Simulation summary

Cr3Rb3Se2S4 (space group P1) by PBEsol -> calculated VBM–CBM gap 1.03 eV
ZnMgSe2 (space group P-4m2), pressure: 2 GPa by WC -> calculated VBM–CBM gap 1.81 eV